Calculated properties

MgGeN2 (R-3m), (11-20) surface, 4.4 Å film; PBEsol; mean distance to the nearest neighbour 2.004 Å; distance between the film's outermost nuclei 3.057 Å; shortest distance between two atoms 1.913 Å
half-Heusler HfPtGe(110) surface (F-43m), 6.5 Å thick film; PBEsol; mean distance to the nearest neighbour 2.581 Å; distance between the film's outermost nuclei 4.442 Å; shortest distance between two atoms 2.528 Å
anti-NiAs-type NbN(10-10) surface, 10.2 Å thick film; PBEsol; mean distance to the nearest neighbour 2.152 Å; distance between the film's outermost nuclei 9.014 Å; shortest distance between two atoms 2.118 Å
AsGaSe2Te (Cm), two-dimensional (2D) nanosheet, 1-layer slab; rev-vdW-DF2; mean distance to the nearest neighbour 2.641 Å; height between the outermost atoms 6.497 Å; lattice constant a 3.833 Å; lattice constant b 6.664 Å
PtPd, (101) slab, parent-cubic {111} orientation, thickness of about 14 Å, with replacement of the outermost platinum by gold; PBEsol; mean distance to the nearest neighbour 2.735 Å; height between the outermost atoms 11.48 Å; distance from a replaced site to the nearest atom of the rest of the film 2.750 Å
rhombohedral MoS2, two-dimensional (2D) nanosheet, 2L; r²SCAN+D3(BJ); mean distance to the nearest neighbour 2.401 Å; height between the outermost atoms 9.282 Å; mean spacing of the layers 6.173 Å
Sc3InN4(11-20) surface (R-3m), 4.8 Å thick film; PBEsol; mean distance to the nearest neighbour 2.174 Å; distance between the film's outermost nuclei 3.323 Å; shortest distance between two atoms 2.065 Å
Fe2Co5(100) surface (C2/m), 4.1 Å thick film; PBEsol; mean distance to the nearest neighbour 2.317 Å; distance between the film's outermost nuclei 3.192 Å; shortest distance between two atoms 2.305 Å
Mg5S3Se2 (R3m), (11-20) surface, 8.2 Å film; PBE; mean distance to the nearest neighbour 2.433 Å; distance between the film's outermost nuclei 6.712 Å; shortest distance between two atoms 2.373 Å
Th2CeO6(001) surface (Immm), 11.7 Å thick film; r²SCAN; mean distance to the nearest neighbour 2.306 Å; distance between the film's outermost nuclei 9.639 Å; shortest distance between two atoms 2.250 Å
ZnP2O6(001) surface (C2/c), 7.1 Å thick film; PBE; mean distance to the nearest neighbour 1.584 Å; distance between the film's outermost nuclei 8.880 Å; shortest distance between two atoms 1.483 Å
Bi, (0001) slab, ~8 Å thick, outermost Bi replaced by Sn; PBEsol; mean distance to the nearest neighbour 2.954 Å; height between the outermost atoms 5.281 Å; distance from a replaced site to the nearest atom of the rest of the film 2.954 Å
MnP-type IrSi (Pnma), (100) surface, 8.3 Å film; PBEsol; mean distance to the nearest neighbour 2.382 Å; distance between the film's outermost nuclei 7.253 Å; shortest distance between two atoms 2.355 Å
CaAg(001) surface (Cmcm), 13.7 Å thick film; r²SCAN; mean distance to the nearest neighbour 2.977 Å; distance between the film's outermost nuclei 11.51 Å; shortest distance between two atoms 2.807 Å
GaAlP2(11-20) surface (P3m1), 3.9 Å thick film; PBE; mean distance to the nearest neighbour 2.306 Å; distance between the film's outermost nuclei 2.295 Å; shortest distance between two atoms 2.305 Å
rutile VO2(100) surface, 11.3 Å thick film; PBEsol; mean distance to the nearest neighbour 1.844 Å; distance between the film's outermost nuclei 11.04 Å; shortest distance between two atoms 1.744 Å